Task: estimate the HISS result for a (110) thin film of Ir₄Rh₄Ni (about 11 Å thick, orientation given in the ordered crystal's axes, with platinum in place of the outermost iridium).
Answer: work function 5.43 eV

Q: What does HSE06 give for lead replacing indium (Pb_In) in In₂V₂O₇ (space group C2/m) (with 25% lead) (remark: doubtful)?
A: The calculated widest gap near the Fermi level is 1.887 eV.

Task: estimate the r2SCAN+rVV10 result for a sheet of In2ZrSe3 (space group P21/m) (2 layers).
Answer: ionization energy 4.21 eV

Task: estimate the SCAN result for Li substituting for Sn in 1T-SnSe2 (space group P-3m1) (1 in 9) (remark: doubtful: it includes the strain energy of another functional's geometry).
Answer: substitution energy 1.73 eV